Simulation summary

With r2SCAN, we obtain for Ti4V2CN5 (space group P3m1) a DOS near EF (about ±0.4 eV) of 0.425 states/eV per atom.

With LDA, we obtain for tetragonal Sn2GeSi (space group P-4m2, tetragonal) (external pressure of 8 GPa) a cell volume per atom of 24.7 Å³ per atom.

With HSE12, we obtain for cubic Pd3Zn (space group Pm-3m, cubic) (-1.5% (001) biaxial strain) (remark: without LO-TO splitting) an ω_max(Γ) of 219 cm-1.

With r2SCAN+D3(BJ), we obtain for monoclinic Zr3S2SeTe3 (space group Cm, monoclinic) (external pressure of 6 GPa) a theoretical energy gap of 0.00 eV.

With PBEsol, we obtain for Hf3C2F (space group P-3m1) (remark: without LO-TO splitting) an ω_max(Γ) of 631 cm-1.

Calculations on monoclinic Cd2Si2PSbAs2 (space group C2, monoclinic) with HSE06 yield a theoretical density of 4.910 g/cm^3, a ⟨dNN⟩ of 2.404 Å, a unit cell dimension a of 12.42 Å, a unit cell dimension b of 5.962 Å, a lattice parameter c of 5.991 Å and a β (conventional cell) of 117.1 °.

Calculations on hexagonal TaAu3 (space group P-6m2, hexagonal) with r2SCAN yield a phonon-induced electrical resistivity parallel to the basal plane at 300 K of 13.28 μΩ-cm, a ρph(300 K) along c of 25.21 μΩ-cm, an electron-phonon coupling strength λ of 0.461 and an electron MFP at 300 K of 8.060 nm.

Calculations on Pb3CdS2Se2 (space group R3m) with PET-MAD-S 1.6 (machine-learned potential) yield a cell volume per atom of 26.3 Å³ per atom.

Calculations on monoclinic Ti4MoWAl6 (space group C2/m, monoclinic) (-0.8% uniaxial strain parallel to [010]) with PET-OMat-S (machine-learned potential) yield a cell volume per atom of 15.8 Å³ per atom.

With LDA, we obtain for tetragonal Cs2Ag2SeTe (space group P4mm, tetragonal) a hole effective mass (harmonic mean over directions) of 0.480 mₑ.

With r2SCAN, we obtain for trigonal KNaSbH (space group P3m1, trigonal) a low-frequency dielectric constant of 11.4.

With HSE12s, we obtain for AlGaTe3 (space group Cc) (-2% biaxial strain in the (100) plane) a theoretical smallest direct gap of 1.412 eV, a strain energy Es of 5.134 meV/atom and an average in-plane stress (tensile positive) of -1.356 GPa.